Calculated properties

Compound, Space group, Functional, Wavelength of the dip in R(λ) [nm], R at the reflectance dip [%]
Sc2HfGe2, P4/mbm, r2SCAN meta-GGA, 690, 39
SrZnBi2, I4/mmm, r2SCAN+rVV10, 710, 33
ordered Zr0.5Ti0.5Mn, P4/mmm, r2SCAN meta-GGA, 500, 41
InSb2Se, P21/m, r2SCAN+rVV10, 610, 53
Mn2CoNi2PtAl2, P-4m2, r2SCAN meta-GGA, 420, 38
ScPdCu, I4mm, r2SCAN meta-GGA, 640, 31
Ca2IrPd3As4, P-4m2, r2SCAN meta-GGA, 440, 32
La2PBr2, P-3m1, r2SCAN+rVV10, 560, 13
Co2NiSi, I-4m2, r2SCAN meta-GGA, 720, 57
CaLa2Au3, P4/mmm, r2SCAN meta-GGA, 410, 22
LaPd2In3, P6/mmm, r2SCAN meta-GGA, 500, 39
La3Se2S, I4/mmm, r2SCAN+rVV10, 550, 19